First-principles data

When BaZnAlGa$_{2}$ (Imm2) is calculated with hybrid DFT (HSE06), the cell volume per atom is 22.4 Å³/atom.